Simulation summary

Calculations on a dilute solid solution of arsenic in tetragonal Mo₈Si₁₅As [P4mm] with r2SCAN meta-GGA yield a dissolution energy of the dopant of 0.45 eV, a dopant solution energy at the solubility limit of 0.70 eV and a change in supercell volume induced by a single dopant atom of 2.8 Å^3.
Calculations on a dilute solid solution of bismuth in monoclinic BiAg₂₄Pd₁₁ [Cm] with r2SCAN meta-GGA (remark: with the Bi on Ag) yield a dissolution energy of the dopant of 0.17 eV, a dopant solution energy at the solubility limit of 0.98 eV, a change in supercell volume induced by a single dopant atom of 9.8 Å^3 and a binding energy of the impurity-vacancy pair of 0.66 eV.